Computed values

* Cs₂TlMnCl₆, (110)-oriented film, ~8 Å thick, indexed on the ordered crystal's axes: PBEsol electron affinity 5.2 eV
* rhombohedral Ti₃W₃Al₂ [R32]: EAM (force field) elastic constant C44 86.65 GPa, Poisson's ratio (Hill average) 0.344, longitudinal speed of sound in a polycrystal 5.418 km/s, transverse speed of sound in a polycrystal 2.639 km/s, elastic Debye temperature 340.8 K